* Ta3Si2N6 (No. 164): r2SCAN+rVV10 spectral width of the hyperbolic region 0.00 eV, C* value in CIELAB colour space 40, lightness in CIE L*a*b* colour space 69, red–green coordinate a* 20, CIELAB yellow-blue coordinate b* 35, flat-surface solar absorptance 52 %
* YIn2Te (No. 123): r2SCAN+rVV10 spectral width of the hyperbolic region 0.00 eV, C* value in CIELAB colour space 3, lightness in CIE L*a*b* colour space 88, red–green coordinate a* 0.00, CIELAB yellow-blue coordinate b* 3, lowest principal plasma energy 2.92 eV
* CaMg5B4 (No. 187): DFT-r2SCAN spectral width of the hyperbolic region 0.26 eV, C* value in CIELAB colour space 3, lightness in CIE L*a*b* colour space 89, red–green coordinate a* -2, CIELAB yellow-blue coordinate b* 3, lowest principal plasma energy 1.67 eV
* MnP-type PtGe (Pnma): DFT-r2SCAN spectral width of the hyperbolic region 0.00 eV, C* value in CIELAB colour space 4, lightness in CIE L*a*b* colour space 76, red–green coordinate a* -1, CIELAB yellow-blue coordinate b* -4, lowest principal plasma energy 4.27 eV
* Pd4ZnAl3 (No. 146): DFT-r2SCAN spectral width of the hyperbolic region 0.00 eV, C* value in CIELAB colour space 12, lightness in CIE L*a*b* colour space 78, red–green coordinate a* 2, CIELAB yellow-blue coordinate b* 12, lowest principal plasma energy 5.56 eV
* Sr4Mg3Hg (No. 229): DFT-r2SCAN spectral width of the hyperbolic region 0.00 eV, C* value in CIELAB colour space 5, lightness in CIE L*a*b* colour space 83, red–green coordinate a* -5, CIELAB yellow-blue coordinate b* 1, lowest principal plasma energy 4.25 eV
* YMgGa (No. 189): DFT-r2SCAN spectral width of the hyperbolic region 0.00 eV, C* value in CIELAB colour space 4, lightness in CIE L*a*b* colour space 82, red–green coordinate a* -3, CIELAB yellow-blue coordinate b* 3, flat-surface solar absorptance 41 %
* Mg2AlB6 (No. 191): DFT-r2SCAN spectral width of the hyperbolic region 0.00 eV, C* value in CIELAB colour space 4, lightness in CIE L*a*b* colour space 70, red–green coordinate a* 1, CIELAB yellow-blue coordinate b* 4, lowest principal plasma energy 5.75 eV
* BaIn4 (No. 139): r2SCAN+rVV10 spectral width of the hyperbolic region 0.17 eV, C* value in CIELAB colour space 4, lightness in CIE L*a*b* colour space 82, red–green coordinate a* 0.00, CIELAB yellow-blue coordinate b* -4, lowest principal plasma energy 2.53 eV
* ThRu2Si2 (I4/mmm): DFT-r2SCAN spectral width of the hyperbolic region 0.00 eV, C* value in CIELAB colour space 4, lightness in CIE L*a*b* colour space 72, red–green coordinate a* 0.00, CIELAB yellow-blue coordinate b* 4, lowest principal plasma energy 3.58 eV
* BaBi2 (No. 227): DFT-r2SCAN spectral width of the hyperbolic region 0.00 eV, C* value in CIELAB colour space 7, lightness in CIE L*a*b* colour space 81, red–green coordinate a* 2, CIELAB yellow-blue coordinate b* 7, lowest principal plasma energy 5.99 eV
* LuZn2 (No. 74): r2SCAN+rVV10 spectral width of the hyperbolic region 0.00 eV, C* value in CIELAB colour space 13, lightness in CIE L*a*b* colour space 80, red–green coordinate a* 1, CIELAB yellow-blue coordinate b* 13, lowest principal plasma energy 4.26 eV